Simulation summary

ωB97X-D3(BJ) gives the gas-phase oxidative addition WCp2 + PH3 → WH(PH2)Cp2 a Hirshfeld charge on the W in the product of 0.21 e.